First-principles data

Task: estimate the DFT (PBE) result for the (010) face of CuGaSSe in Cc (11.7 Å film).
Answer: electron affinity χ 4.22 eV

Q: What does DFT (PBE) give for the (11-20) surface of GaAlAs2 in P3m1 (10.0 Å film)?
A: The electron affinity χ is 3.92 eV.

Q: What does DFT (PBE) give for the (11-20) face of ScAlO3 in R3c (5.1 Å film)?
A: The electron affinity χ is 2.60 eV.

Q: What does DFT-LDA give for the (010) surface of K2NaAlAs2 in Ibam (22.7 Å film)?
A: The electron affinity χ is 1.46 eV.

Experiment gives the (110) surface of GaSb (F-43m) an electron affinity of 4.06 eV (single crystal, (110) face, photoelectric threshold minus gap).
Q: What does DFT-LDA give for the (110) surface of zinc-blende GaSb in F-43m (17.1 Å film)?
A: The electron affinity χ is 4.29 eV.

Task: estimate the DFT-LDA result for a two-dimensional structure of CrSBr in Pmmn (1 layer).
Answer: electron affinity χ 5.49 eV

Task: estimate the HSE06 hybrid DFT result for a two-dimensional structure of ordered PbSe0.25S0.75 (remark: doubtful).
Answer: electron affinity χ 4.55 eV

Q: What does DFT (PBE) give for the (001) surface of diamond cubic Si in Fd-3m (4.1 Å film, hydrogen-capped)?
A: The electron affinity χ is 3.36 eV.